Simulation summary

According to RPBE on rescaled r2SCAN geometries, the Ag_Cu-H_i pair in cubic copper in Fm-3m (separated by 4.00 Å, 1 host atom adjacent to both, 6 Cu around H, 108-site supercell) (remark: not checked against measurements) has a binding energy (positive for attraction) of 0.000 eV.